Computed values

NbCa3O6(10-2) [P2_1/c, #14] (CaO termination above O) was studied in r2SCAN, where its E_vac − E_F equals 4.83 eV.

Within r2SCAN+rVV10, Pb2HF10P(101) [P-1, #2] (Pb termination above F, from the bulk band edges) is found to have an E_vac − E_VBM of 7.56 eV.

Nd2Li2Si3(010) [Cmcm, #63] (a half layer of Nd termination above 2 Li) was studied in r2SCAN, where its E_vac − E_F equals 2.79 eV.

B2 MgLa(100) (La termination above Mg and, on the other side, Mg termination above La) was studied in r2SCAN, where its average surface energy of the two slab faces equals 0.89 J/m2 and its directionally averaged mean tensile surface stress f equals 1.0 N/m.

Within r2SCAN, dilute-limit P incorporation in TiZrN2 [P4/mmm, #123] (remark: it replaces N) is found to have an enthalpy of solution at saturation of 2.18 eV and a volume change of the host lattice of 11.8 Å³ per solute atom.

Substitutional S on the O site neighboring the N interstitial in m-hafnium(IV) oxide was studied in r2SCAN (remark: S_O–N_i(-3) may not be converged; S_O–N_i can rearrange into a lower defect; a level of S_O–N_i may be missing), where its metastable (2−/3−) triple acceptor level above the valence band equals 2.75 eV.

Within r2SCAN with HSE06 band edges, a K vacancy in KAuI4O12 [C2, #5] (remark: further charges may be stable) is found to have an acceptor ionization energy (0/−) of 1.24 eV and a (0/−) acceptor level below the conduction band of 2.50 eV.

The (100) surface of Au2PdIn [P4/mmm] (ending in AuIn over AuPd and, on the other side, ending in AuPd over AuIn) was studied in r2SCAN, where its average surface energy of the two slab faces equals 1.12 J/m2 and its directionally averaged mean tensile surface stress f equals 2.1 N/m.